Calculated properties

[rev-vdW-DF2] the reaction Ru(C2H5)Cp(CO)2* → Ru(C2H5)Cp(CO)* + CO* on Ru(10-15) (remark: this method puts whole depositions too far uphill): reaction energy at infinite separation of the adsorbed species = -1.76 eV
[r²SCAN+rVV10] pristine Mo(110), reaction MoO2Cl2 → MoOCl2* + O* at a full inhibitor layer of pivalic acid (bound by tBuCOOH → C5H9O* + O* + ½ H2; 2.6 per nm²), A = 1.54 nm² per cell (remark: not checked against measurements; the inhibitors move aside, over an unknown barrier): ΔE_rxn (separated reactants → adsorbed products) = -2.70 eV